A N_B center in h-BN (P6_3/mmc, #194) (total magnetic moment 0 μB for q = 0 and 1 μB for q = -1) was studied in r2SCAN meta-GGA (remark: the same atoms are lower as another defect; one vibration describes it poorly; from an extrapolated curve; such barriers missed their lab check, and real ones can be far lower), where its Marcus barrier for electron capture in charge state 0 equals 0.33 eV.